DFT results

Within DD-PBE0 on HSE06 geometries, the complex formed by a strontium-for-hafnium substitution and a tantalum-for-hafnium substitution in o-HfO₂ (Pca2₁, No. 29) (charge 0, spin 1/2, about C1 symmetry, nucleus: Sr with 8 O at 2.31 to 3.05 Å, part of the defect, 2.32 Å from the atom with the most spin) (remark: this charge is never the stable one; the electron may be partly the host's own) is found to have a site spin magnetisation (Voronoi-cell integration) of 0.022 electrons.